First-principles data

crystal; symmetry; method; result
Sb1 Sc5 Te4; Immm; r²SCAN+rVV10; "mean atoms-in-molecules (AIM) basin volume for Sc 12.5 Å3; mean atoms-in-molecules (AIM) basin volume for Sb 38.2 Å3; mean atoms-in-molecules (AIM) basin volume for Te 37.7 Å3"
Ag1 F6 Ga1 Tl2; Fm-3m; r2SCAN; "mean atoms-in-molecules (AIM) basin volume for Tl 27.3 Å3; mean atoms-in-molecules (AIM) basin volume for Ag 17.8 Å3; mean atoms-in-molecules (AIM) basin volume for Ga 6.4 Å3; mean atoms-in-molecules (AIM) basin volume for F 13.4 Å3"
Al2 Mg1 Pd2; P4/mbm; r2SCAN; "mean atoms-in-molecules (AIM) basin volume for Mg 6.5 Å3; mean atoms-in-molecules (AIM) basin volume for Pd 27.2 Å3; mean atoms-in-molecules (AIM) basin volume for Al 8.8 Å3"
Hg4TeSe3; Pmn21; r²SCAN+rVV10; "mean atoms-in-molecules (AIM) basin volume for Hg 27.9 Å3; mean atoms-in-molecules (AIM) basin volume for Te 38.5 Å3; mean atoms-in-molecules (AIM) basin volume for Se 31.0 Å3"
Al3 C3 Ta2 Ti4; C2/c; r2SCAN; "mean atoms-in-molecules (AIM) basin volume for Ti 9.8 Å3; mean atoms-in-molecules (AIM) basin volume for Ta 15.6 Å3; mean atoms-in-molecules (AIM) basin volume for Al 20.2 Å3; mean atoms-in-molecules (AIM) basin volume for C 12.1 Å3"
Ti4MoAu3; P4/mmm; r2SCAN; "mean atoms-in-molecules (AIM) basin volume for Ti 10.7 Å3; mean atoms-in-molecules (AIM) basin volume for Mo 20.3 Å3; mean atoms-in-molecules (AIM) basin volume for Au 23.8 Å3"
F5 O1 Rb3 Ti1; I4mm; r2SCAN; "mean atoms-in-molecules (AIM) basin volume for Rb 26.6 Å3; mean atoms-in-molecules (AIM) basin volume for Ti 6.8 Å3; mean atoms-in-molecules (AIM) basin volume for O 19.0 Å3; mean atoms-in-molecules (AIM) basin volume for F 16.5 Å3"
Pt1 Si1 Sr1; P213; r2SCAN; "mean atoms-in-molecules (AIM) basin volume for Sr 19.4 Å3; mean atoms-in-molecules (AIM) basin volume for Pt 32.6 Å3; mean atoms-in-molecules (AIM) basin volume for Si 17.0 Å3"
Cs2 S4 Si1 Zn1; Fddd; r²SCAN+rVV10; "mean atoms-in-molecules (AIM) basin volume for Cs 38.6 Å3; mean atoms-in-molecules (AIM) basin volume for Zn 13.0 Å3; mean atoms-in-molecules (AIM) basin volume for Si 5.6 Å3; mean atoms-in-molecules (AIM) basin volume for S 34.8 Å3"
LaAu6Ga4; P-6m2; r2SCAN; "mean atoms-in-molecules (AIM) basin volume for La 22.1 Å3; mean atoms-in-molecules (AIM) basin volume for Au 21.6 Å3; mean atoms-in-molecules (AIM) basin volume for Ga 13.5 Å3"
Nb3 Te5; P1; r²SCAN+rVV10; "mean atoms-in-molecules (AIM) basin volume for Nb 16.2 Å3; mean atoms-in-molecules (AIM) basin volume for Te 31.1 Å3"
Cs1 Ga3 S5; P21/c; r²SCAN+rVV10; "mean atoms-in-molecules (AIM) basin volume for Cs 37.9 Å3; mean atoms-in-molecules (AIM) basin volume for Ga 12.5 Å3; mean atoms-in-molecules (AIM) basin volume for S 31.5 Å3"
C6H14N8O4S2; C2/c; r²SCAN+rVV10; "mean atoms-in-molecules (AIM) basin volume for C 5.2 Å3; mean atoms-in-molecules (AIM) basin volume for H 2.5 Å3; mean atoms-in-molecules (AIM) basin volume for O 16.4 Å3; mean atoms-in-molecules (AIM) basin volume for N 15.8 Å3; mean atoms-in-molecules (AIM) basin volume for S 30.8 Å3"
C6H4CsNO3; P21/c; r²SCAN+rVV10; "mean atoms-in-molecules (AIM) basin volume for Cs 34.5 Å3; mean atoms-in-molecules (AIM) basin volume for C 9.2 Å3; mean atoms-in-molecules (AIM) basin volume for O 17.7 Å3; mean atoms-in-molecules (AIM) basin volume for N 13.6 Å3; mean atoms-in-molecules (AIM) basin volume for H 5.2 Å3"
La2 Ni2 Sn1; C2/c; r2SCAN; "mean atoms-in-molecules (AIM) basin volume for La 22.8 Å3; mean atoms-in-molecules (AIM) basin volume for Ni 18.7 Å3; mean atoms-in-molecules (AIM) basin volume for Sn 28.2 Å3"
Mn5 Te8; C2/m; r²SCAN+rVV10; "mean atoms-in-molecules (AIM) basin volume for Mn 12.8 Å3; mean atoms-in-molecules (AIM) basin volume for Te 34.2 Å3"
Ca1 O6 Ta2; C2/m; r2SCAN; "mean atoms-in-molecules (AIM) basin volume for Ca 12.3 Å3; mean atoms-in-molecules (AIM) basin volume for Ta 9.6 Å3; mean atoms-in-molecules (AIM) basin volume for O 15.4 Å3"
La3 Se6 Y2; R-3m; r²SCAN+rVV10; "mean atoms-in-molecules (AIM) basin volume for La 23.3 Å3; mean atoms-in-molecules (AIM) basin volume for Y 15.7 Å3; mean atoms-in-molecules (AIM) basin volume for Se 34.9 Å3"
spinel ZnCr2O4; -; r²SCAN+U; "mean atoms-in-molecules (AIM) basin volume for Zn 10.6 Å3; mean atoms-in-molecules (AIM) basin volume for Cr 7.6 Å3; mean atoms-in-molecules (AIM) basin volume for O 11.6 Å3"
Rh1 Sr4; Cmmm; r²SCAN+rVV10; "mean atoms-in-molecules (AIM) basin volume for Sr 40.9 Å3; mean atoms-in-molecules (AIM) basin volume for Rh 56.3 Å3"
Mg1 Ni1 Sr1; Immm; r2SCAN; "mean atoms-in-molecules (AIM) basin volume for Sr 22.8 Å3; mean atoms-in-molecules (AIM) basin volume for Mg 17.8 Å3; mean atoms-in-molecules (AIM) basin volume for Ni 34.7 Å3"
C16H12N6S4Zn; P-1; r²SCAN+rVV10; "mean atoms-in-molecules (AIM) basin volume for Zn 11.2 Å3; mean atoms-in-molecules (AIM) basin volume for C 10.2 Å3; mean atoms-in-molecules (AIM) basin volume for N 16.7 Å3; mean atoms-in-molecules (AIM) basin volume for H 5.8 Å3; mean atoms-in-molecules (AIM) basin volume for S 27.7 Å3"
cubic antiperovskite Mn3InN; -; r2SCAN; "mean atoms-in-molecules (AIM) basin volume for Mn 12.1 Å3; mean atoms-in-molecules (AIM) basin volume for In 22.0 Å3; mean atoms-in-molecules (AIM) basin volume for N 10.6 Å3"
Ba1 In2 Nd2 O7; P42/mnm; r2SCAN; "mean atoms-in-molecules (AIM) basin volume for Ba 23.5 Å3; mean atoms-in-molecules (AIM) basin volume for Nd 17.0 Å3; mean atoms-in-molecules (AIM) basin volume for In 11.2 Å3; mean atoms-in-molecules (AIM) basin volume for O 14.2 Å3"